{"compound": "otherwise H-passivated Si(110) surface", "system": "reaction SiCl3* + H* → SiCl2* + HCl(g) (elimination from an adsorbed fragment; the group's Cl leaves with the other site's H, and its Si atom bonds to that site) at two bonded surface atoms (Si-SiCl3 and Si-H), simulation cell of area 1.25 nm²", "method": "HSE06-D3(BJ)//r2SCAN+rVV10", "remark": "its k-points omit Γ, so the gap may be too wide", "slab ε_LUMO referenced to the vacuum level (after the step, any evolved gas removed) [eV]": -3.36}